{"compound": "AlGaSb2O8", "space_group": "P2", "system": "-0.5% biaxial strain parallel to (001)", "method": "DFT (r2SCAN)", "strain energy per atom [meV per atom]": 0.644, "mean in-plane stress σ∥ (positive = tensile) [GPa]": -2.023}
{"compound": "MgBiO3", "space_group": "R-3", "system": "-1% biaxial strain parallel to (10-10)", "method": "DFT (PBEsol)", "strain energy per atom [meV per atom]": 1.933, "mean in-plane stress σ∥ (positive = tensile) [GPa]": -2.300}
{"compound": "Mg2CdHgSe4", "space_group": "Pm", "system": "+0.5% biaxial strain in the (100) plane", "method": "DFT (r2SCAN)", "strain energy per atom [meV per atom]": 0.276, "mean in-plane stress σ∥ (positive = tensile) [GPa]": 0.302}
{"compound": "LuIr", "space_group": "P63/mmc", "system": "uniaxial [0001] strain of -1.2%", "method": "MACE-MPA-0 (machine-learned potential)", "remark": "doubtful: it relaxed to a cell whose proportions differ from the given one's by over 8%", "strain energy per atom [meV per atom]": 1.165, "σ_uniaxial (tensile > 0) [GPa]": -1.444}
{"compound": "Mg2Cd3S4Se", "space_group": "R3m", "system": "+1.5% biaxial strain parallel to (10-10)", "method": "DFT (r2SCAN)", "strain energy per atom [meV per atom]": 2.840, "mean in-plane stress σ∥ (positive = tensile) [GPa]": 1.214}
{"compound": "Mg2SeTe", "space_group": "I-42d", "system": "biaxially strained by +1.5% in the (100) plane, cell otherwise fixed", "method": "DFT (r2SCAN)", "strain energy per atom [meV per atom]": 3.731, "mean in-plane stress σ∥ (positive = tensile) [GPa]": 1.320}
{"compound": "Pb4SSe2Te", "space_group": "P2/m", "system": "+1.6% biaxial strain parallel to (001)", "method": "PET-OMat-S (machine-learned potential)", "strain energy per atom [meV per atom]": 2.630, "mean in-plane stress σ∥ (positive = tensile) [GPa]": 0.851}
{"compound": "Ta3Nb3As3Sb2P", "space_group": "C2", "system": "biaxially strained by -2.25% in the (001) plane, cell otherwise fixed", "method": "DFT (r2SCAN)", "strain energy per atom [meV per atom]": 25.60, "mean in-plane stress σ∥ (positive = tensile) [GPa]": -10.47}
{"compound": "InAl2NP2", "space_group": "Imm2", "system": "+3% biaxial strain in the (001) plane, other dimensions held", "method": "DFT (r2SCAN)", "strain energy per atom [meV per atom]": 21.91, "mean in-plane stress σ∥ (positive = tensile) [GPa]": 6.113}
{"compound": "delafossite CuAlO2", "space_group": "R-3m", "system": "-1% uniaxial strain along [0001]", "method": "DFT (PBEsol)", "strain energy per atom [meV per atom]": 1.749, "σ_uniaxial (tensile > 0) [GPa]": -5.446}
{"compound": "ferroelectric orthorhombic ZrO2", "system": "+2.4% shear deformation between [001] and [010]", "method": "DFT (PBEsol)", "strain energy per atom [meV per atom]": 1.657, "shearing stress [GPa]": 1.970}
{"compound": "LaNiO2", "space_group": "P4/mmm", "system": "-2.4% biaxial strain parallel to (001)", "method": "DFT (r2SCAN)", "remark": "doubtful", "strain energy per atom [meV per atom]": 18.53, "mean in-plane stress σ∥ (positive = tensile) [GPa]": -9.703}